Simulation summary

We ran one-shot HSE06 on r²SCAN+rVV10 orbitals and geometries on a (100) slab in vacuum with 8 cation layers cleaved from bulk rock-salt AlN (space group Fm-3m) ((2×2) surface cell of 32 Å², 3 H2O adsorbed per side) (remark: not checked against measurements; it may have no barrier to the lower form; only metastable) and found that its E − E(bulk P63mc wurtzite + free H2O) at 0 K is 192.6 meV per cation.

We ran transition-state theory on rev-vdW-DF2//r²SCAN+rVV10 on the reaction OH* + N2H4 → NHNH2* + H2O (surface group's replacement) on hydroxylated hexagonal La2O3(0001), with 10.0 OH per nm² (1.20 nm² cell) (remark: not checked against measurements; the barrier may be largely the molecule's release from another site; the products lie above the transition state; the saddle may be that of another motion) and found that its common logarithm of the rate constant in s⁻¹ for the adsorbed reactant to cross the barrier at 300 °C is 3.4 and its common logarithm of the rate constant in s⁻¹ for the adsorbed reactant to cross the barrier at 400 °C is 4.7.

When clean CoSi2(111) (Si-Co-Si trilayer at the surface) after uptake of 8.2 N/nm² (1.10 nm² slab cell) is calculated with r²SCAN+rVV10 (remark: a rebuilt layer, which a real surface needn't reach), the mean net atomic charge (Bader) of added N with 3 Si neighbours is -2.36 e and the average N-Si distance for added N with 3 bonded Si neighbors is 1.763 Å.

When gaseous Pt(PMe3) (name: (trimethylphosphine)platinum) is calculated with binary-encounter-Bethe (BEB) theory on G0W0 levels//ωB97X-D3(BJ) (remark: not checked against measurements), the total electron impact ionisation cross-section at 50 eV is 23.4 Å², the total electron impact ionisation cross-section at 70 eV is 23.9 Å², the total electron impact ionisation cross-section at 100 eV is 22.8 Å², the total electron impact ionisation cross-section at 200 eV is 17.6 Å², the total electron impact ionisation cross-section at 500 eV is 10.2 Å² and the total electron impact ionisation cross-section at 1000 eV is 6.11 Å².